First-principles data

Calculations on Ag grain-boundary self-diffusion along the Σ9(221)[1-10] symmetric tilt boundary of fcc Ag with DFT-PBEsol (remark: the same calculation in r2SCAN missed its lab check; may depend on the cell's width) yield a migration barrier of the Ag self-interstitial (along [11-4]) of 0.44 eV.